Q: What does DFT-HSE06 give for a (110)-oriented surface of In3NP2 (Cmc2_1) (3.8 Å thick film)?
A: The conduction band minimum below the vacuum level is 3.22 eV.

Q: What does DFT (LDA) give for cadmium-site mercury (Hg_Cd) in CdP4Si2Zn (I-4) (1 in every 5 substituted)?
A: The computed width of the largest electronic gap close to EF is 1.423 eV and the computed gap between the highest occupied and lowest unoccupied levels is 1.423 eV.

Task: estimate the DFT-HSE06 result for Cu3Mg2P (P6_3/mmc).
Answer: electronic DOS in a window of about ±0.4 eV centered on the Fermi energy 0.150 states/eV per atom

Task: estimate the DFT-HSE06 result for lead-site bismuth (Bi_Pb) in HgNaPbSb (F-43m) (12.5% Bi doping).
Answer: computed gap between the highest occupied and lowest unoccupied levels 0.000 eV

Task: estimate the MS-PBEl result for Sn substituting for Al in V2Ir3Al (P4/mmm) (1 in 4).
Answer: electronic DOS in a window of about ±0.4 eV centered on the Fermi energy 0.754 states/eV per atom

Q: What does DFT-r2SCAN give for ZnIn2Se4 (P-42m)?
A: The modulus of rigidity (Hill average) is 21.51 GPa, the Young's modulus E in the Hill approximation is 54.83 GPa, the c11 is 57.95 GPa, the c12 is 32.28 GPa, the c13 is 32.04 GPa and the c33 is 56.05 GPa.

Task: estimate the DFT-r2SCAN result for Au5CuMg4 (P4/mmm).
Answer: electronic DOS in a window of about ±0.4 eV centered on the Fermi energy 0.261 states/eV per atom

Task: estimate the SevenNet-l3i5 (machine-learned potential) result for AlAu6La2 (P-3m1).
Answer: cell volume per atom 21.9 A^3/atom